Calculated properties

SbAl3N4 in Cm, no. 8
functional: HSE06
calculated energy gap: 2.19 eV

PtFeBaO6 in P-31c, no. 163, AFM, alternating (0001) planes
functional: PBEsol
calculated energy gap: 0.00 eV

Sc2OIBr in C2/m, no. 12, same cell size and shape as Y2OIBr
functional: HSE06+D3(BJ)
calculated energy gap: 0.40 eV

cadmoselite (cadmium selenide)
functional: rev-vdW-DF2
calculated energy gap: 0.44 eV
experiment: band gap = 1.74 eV (α, 298 K)

C5FeO5 in C2/c, no. 15, P = 4.5 GPa
functional: PBEsol
calculated energy gap: 3.41 eV

gamma-cesium lead triiodide
functional: HSE06
calculated energy gap: 3.24 eV

Al4Li3RbH4 in Pm, no. 6, same cell size and shape as RbLi3Ga4H4
functional: HSE06
calculated energy gap: 0.20 eV

In2O2Te in I4/mmm, on the lattice of Bi2O2Te
functional: HSE06
calculated energy gap: 0.00 eV

ReWS4 in P-3m1, no. 164
functional: r2SCAN+rVV10
calculated energy gap: 0.00 eV

W2SeTe3 in Pm
functional: HSE06+D3(BJ)
calculated energy gap: 0.00 eV

AlGaZn2La in Imm2, no. 44, P = 8 GPa
functional: AM05
calculated energy gap: 0.00 eV

HfCrF6 in R-3, no. 148
functional: r²SCAN
calculated energy gap: 0.00 eV